Simulation summary

Formula, System, Method, Remark, Result
"magnesium and silicon co-doped GaN, hexagonal BN-like polymorph with planarity enforced, 16.7% and 16.7% of cation sites respectively", "σ = 0, single SQS configuration, Ga32Mg8Si8N48", LDA, not checked against measurements, total energy relative to the wurtzite structure 404.8 meV per formula unit
Br + Rb system (two neutral atoms in free space), "ΔE = E_pair − ΣE_atom, lowest electronic state identified", scalar-relativistic ωB97M-V, not checked against measurements, energy relative to the separated atoms at R = 2.2 Å -0.860 eV; energy relative to the separated atoms at R = 2.4 Å -2.715 eV
surface reaction Al(C2H5)2_ads → Al(C2H5)_ads + C2H5_ads at the Al/Rh-terminated (110) surface of RhAl, -, rev-vdW-DF2, this method missed its lab check, activation energy (Ea) relative to the adsorbed reactant state 0.20 eV
clean Rh(111), "surface Rh atom (bonded to 9 Rh, and to C of the adsorbate; 0.2 Å above the adsorbate-free surface's top heavy atom) beside intact adsorbed acetylacetone (enol), adsorbate coverage of 1.01 per nm²", PBEsol ΔSCF on r²SCAN+rVV10 geometries, "its lab check passed, but had no case like this", Rh 3d5/2 core-electron binding energy (CEBE) from EF on a scale anchored to one measured line 306.83 eV; Rh 3d5/2 binding energy shift relative to the substrate peak -0.38 eV
one I atom filling a single Ir vacancy 3.5 Å beneath the Si-terminated (011) facet of IrSi, "crystal axes b, a, c in order of increasing length", RPBE on rescaled rev-vdW-DF2 geometries, "the same calculation in rev-vdW-DF2 missed its lab check on pure metals; a whole plane shifted sideways, so it may depend on the slab's size; metastable, as a structure with a displaced host atom lies lower", "E_sub (I from HI(g) − ½H2(g), Ir to Ir(s)) 4.99 eV"
the gas-phase abstraction MoO2Cl2 + SiCl3 → MoO2Cl + SiCl4, -, ωB97X-D3(BJ), -, activation entropy ΔS‡ at 298 K and 1 bar for the doublet pathway from isolated reactants -181.0 J/(mol K); zero-point energy correction to the activation enthalpy from separated reactants (doublet pathway) 2.4 kJ mol⁻¹
a single Cu adatom on one layer of pseudomorphic Cu on Ru(0001), -, transition-state theory on PBEsol with r²SCAN+rVV10's prefactor, "not checked against measurements; the added element's arrangement is assumed; only a scale, as the barrier is under 3 kT", single-path hopping rate in the most favorable direction at 100 °C 1.4e+11 s⁻¹; single-path hopping rate in the most favorable direction at 250 °C 3.2e+11 s⁻¹; single-path hopping rate in the most favorable direction at 400 °C 4.9e+11 s⁻¹
gaseous SnCl4(NH3)⁻, "doublet, anion of: amminetetrachlorotin", ωB97X-D3(BJ), -, Hirshfeld charge on Sn 0.33 e; partial charge per Cl atom (Hirshfeld) -0.39 e; ammine ligand charge (Hirshfeld) 0.22 e; Hirshfeld spin on Sn 0.48; Hirshfeld spin population ρ_spin of each Cl 0.13; Hirshfeld spin population of the ammine ligand 0.00
"cadmium-doped ZrO2 in the polar Pca2_1 phase, Cd on 3.12% of cation sites with compensating V_O on 1.56% of O sites", "0 GPa, one Zr31CdO63 quasirandom supercell, spatially uniform +P to −P switching, cross-plane oxygen motion through Pbcm", r²SCAN+rVV10, -, anion switching displacement relative to the cations (mean) 0.695 angstrom; average effective charge carried by an anion during switching -2.01 e
bond scission of adsorbed BHF that gives BH* and F* on molybdenum (111), -, optB88-vdW//rev-vdW-DF2, the same calculation in rev-vdW-DF2 missed its lab check, activation energy (Ea) relative to the adsorbed reactant state 0.35 eV
interstitial O in amorphous InGaZnO4 (cooled at 3 K/ps), "at a site where it rests at charge 0 as a peroxide ion, with O bonded to Zn at 2.05 Å, In at 2.24 Å, In at 2.26 Å, and O bonded to In at 2.13 Å, In at 2.17 Å", HSE06 (relaxed in HSE06), "a learned potential made the glass; not checked against measurements, and a related check on crystals missed; the RPA puts such levels lower in energy; one site in one model; includes a lasting rearrangement of the glass", (0/2−) thermodynamic transition level below the conduction band edge 0.97 eV
dimerized Si(100)-(2×1) slab with one Si–OH and one Si–H bond per dimer (all Si–OH on the same side of the row), "band of the O-H stretch of hydrogen-bonded OH bonded to Si (one mode per cell) at the reacting site after the step O-H* + Hf(NEtMe)4 → O-Hf(NEtMe)3* + HNEtMe, 1.2 nm² per periodic cell", rev-vdW-DF2, the product may have lower forms, mean bond length ⟨r⟩ of the stretching bonds 1.007 angstrom